Simulation summary

Crystal  Symmetry  Functional  Result
hexagonal Pt2Ir3La  P6/mmm  r2SCAN  nearest neighbours (Ir–Pt) 2.67 Å; nearest neighbours (La–Pt) 3.10 Å
tetragonal Pt5PdCa8  I-4  r2SCAN  nearest neighbours (Ca–Pt) 2.89 Å; nearest neighbours (Ca–Pd) 2.91 Å
NaCrP2O7  P21/c  r2SCAN+U  nearest neighbours (P–O) 1.50 Å; nearest neighbours (Cr–O) 1.93 Å; nearest neighbours (Na–O) 2.36 Å
C11H11N3  C2  r2SCAN+rVV10  nearest neighbours (H–N) 1.01 Å; nearest neighbours (C–H) 1.08 Å; nearest neighbours (C–N) 1.29 Å
monoclinic ScCeK2S4  P2/m  r2SCAN+rVV10  nearest neighbours (Sc–S) 2.63 Å; nearest neighbours (Ce–S) 2.83 Å; nearest neighbours (K–S) 3.10 Å
LiPbBrF2  Cmcm  r2SCAN  nearest neighbours (Li–F) 1.93 Å; nearest neighbours (Pb–F) 2.48 Å; nearest neighbours (Pb–Br) 3.21 Å
hexagonal CuFe3Nb2  P6_3/mmc  r2SCAN  nearest neighbours (Fe–Fe) 2.37 Å; nearest neighbours (Fe–Cu) 2.46 Å; nearest neighbours (Nb–Cu) 2.82 Å
monoclinic Fe2Rb8O7  P2_1/c  r2SCAN+U  nearest neighbours (Fe–O) 1.89 Å; nearest neighbours (Rb–O) 2.71 Å
hexagonal Zn3Co2Hf3  P-62m  r2SCAN  nearest neighbours (Hf–Co) 2.59 Å; nearest neighbours (Zn–Zn) 2.69 Å
orthorhombic AgPdLa2  Amm2  r2SCAN  nearest neighbours (Pd–Ag) 3.01 Å; nearest neighbours (La–Ag) 3.15 Å; nearest neighbours (La–Pd) 3.17 Å
tetragonal PdNbZrHf  P4mm  r2SCAN  nearest neighbours (Hf–Pd) 2.89 Å; nearest neighbours (Hf–Nb) 2.92 Å; nearest neighbours (Zr–Pd) 2.93 Å
Zr3ZnAl2  P4/mmm  r2SCAN  nearest neighbours (Zr–Zn) 2.92 Å; nearest neighbours (Zr–Al) 2.98 Å
tetragonal NiFeYGe2  I-4m2  r2SCAN  nearest neighbours (Fe–Ge) 2.36 Å; nearest neighbours (Ni–Ge) 2.36 Å; nearest neighbours (Y–Ge) 3.14 Å
trigonal AgYP2Se6  P-31c  r2SCAN+rVV10  nearest neighbours (P–Se) 2.19 Å; nearest neighbours (Y–Se) 2.86 Å; nearest neighbours (Ag–Se) 2.90 Å
orthorhombic SnAuAg6  Pmm2  r2SCAN  nearest neighbours (Ag–Ag) 2.89 Å; nearest neighbours (Ag–Au) 2.90 Å; nearest neighbours (Ag–Sn) 2.94 Å
RbCdGeAs2  P-1  r2SCAN+rVV10  nearest neighbours (Ge–Ge) 2.42 Å; nearest neighbours (Ge–As) 2.44 Å; nearest neighbours (Cd–As) 2.64 Å; nearest neighbours (Rb–As) 3.39 Å
tetragonal Ga4Ir5V  P4/mmm  r2SCAN  nearest neighbours (Ir–Ga) 2.62 Å; nearest neighbours (V–Ir) 2.68 Å
rhombohedral CuNi2Co  R-3m  r2SCAN  nearest neighbours (Co–Ni) 2.46 Å; nearest neighbours (Cu–Cu) 2.47 Å
trigonal Cd2PbCs3F9  P-3m1  r2SCAN  nearest neighbours (Cd–F) 2.22 Å; nearest neighbours (Pb–F) 2.42 Å; nearest neighbours (Cs–F) 3.22 Å
monoclinic CeO2H2Cl  P2_1/m  r2SCAN+U  nearest neighbours (O–H) 0.97 Å; nearest neighbours (Ce–O) 2.43 Å; nearest neighbours (H–Cl) 2.54 Å
monoclinic Zn2Ag5Sr4  P2/m  r2SCAN  nearest neighbours (Zn–Zn) 2.49 Å; nearest neighbours (Ag–Zn) 2.63 Å; nearest neighbours (Ag–Ag) 2.84 Å; nearest neighbours (Sr–Ag) 3.24 Å
Sc2PtSi  P21/m  r2SCAN  nearest neighbours (Pt–Si) 2.59 Å; nearest neighbours (Sc–Pt) 2.77 Å
tetragonal AgCuSc2  P4/mmm  r2SCAN  nearest neighbours (Sc–Cu) 2.81 Å; nearest neighbours (Sc–Ag) 2.95 Å
hexagonal Sn6Ta6Zr  P6/mmm  r2SCAN  nearest neighbours (Ta–Ta) 2.85 Å; nearest neighbours (Ta–Sn) 2.89 Å; nearest neighbours (Zr–Sn) 3.08 Å
KMnIrO6  P312  r2SCAN  nearest neighbours (Mn–O) 1.87 Å; nearest neighbours (Ir–O) 1.89 Å; nearest neighbours (K–O) 2.74 Å
LaCo3Sn2  P63/mmc  r2SCAN  nearest neighbours (Co–Sn) 2.53 Å; nearest neighbours (Co–Co) 2.55 Å; nearest neighbours (La–Sn) 3.23 Å
orthorhombic CrNbGe  Pnma  r2SCAN  nearest neighbours (Cr–Ge) 2.49 Å; nearest neighbours (Nb–Ge) 2.66 Å
orthorhombic Ni5Mn  Amm2  r2SCAN  nearest neighbours (Ni–Ni) 2.44 Å; nearest neighbours (Mn–Ni) 2.50 Å
La5RhIr2  Cmcm  r2SCAN  nearest neighbours (La–Ir) 2.77 Å; nearest neighbours (La–Rh) 2.78 Å
monoclinic Pu4CdO12  C2/m  r2SCAN+U  nearest neighbours (Pu–O) 1.82 Å; nearest neighbours (Cd–O) 2.15 Å
monoclinic SnIn2Tl2Cl6  C2/m  r2SCAN+rVV10  nearest neighbours (Sn–Cl) 2.84 Å; nearest neighbours (In–Cl) 3.00 Å; nearest neighbours (Tl–Cl) 3.07 Å
tetragonal TiLa8  I4/mmm  r2SCAN  nearest neighbours (La–La) 3.53 Å; nearest neighbours (La–Ti) 3.57 Å